Simulation summary

When L10 NiZn (P4/mmm) (-1% uniaxial strain along [110]) is calculated with WC, the density of states N(E) averaged over approximately E_F ± 0.2 eV is 0.304 states/eV per atom, the elastic strain energy is 0.519 meV/atom and the σ (uniaxial, tension positive) is -1.228 GPa.

We ran HSE06@PBE on ordered Ge0.5Si0.5O2 (F-43m) and found that its computed bandgap is 6.30 eV.